DFT results

amorphous In-Ga mixed oxide with a molar In-to-Ga ratio of 1:1, In atom (bonded to 5 O; 3.74 Å from the defect) at an O vacancy (charge +2; the missing O was bonded to 1 In and 2 Ga; nearest metals Ga at 1.7 Å, Ga at 1.8 Å, In at 2.1 Å, Ga at 2.9 Å and Ga at 3.2 Å) by r2SCAN meta-GGA (remark: not checked against measurements; a learned potential made the glass; includes a lasting rearrangement of the glass; without the cell's charged background, about 0.2 eV higher per unit of positive charge; with the core hole its sign may differ) => initial-state In 1s binding-energy shift (relative to its element's mean in the defect-free film) -0.14 eV, initial-state In 1s binding-energy shift (relative to the same atom without the defect) -0.19 eV
amorphous Ga2O3, O atom (bonded to 2 Ga at 1.84 to 1.90 Å), defect-free, quenched sample 5 by HSE06 on r2SCAN geometries (remark: such values missed their lab check; a learned potential made the glass; the sign means little, as η is near 1) => quadrupole coupling C_Q of ¹⁷O 5.38 MHz